Simulation summary

Calculations on AlN (F-43m, #216) with r2SCAN yield a smallest principal value of the conduction-band effective mass tensor of 0.38 m₀, a largest principal value of the conduction-band effective mass tensor of 0.38 m₀, an electron DOS mass of 0.80 m₀, a splitting between the lowest and next conduction bands at the conduction band minimum of 5.00 eV, a minimum energy separation to the next conduction band for states near the CBM of 5.00 eV and a minimum eigenvalue of the hole effective-mass tensor of 1.38 m₀.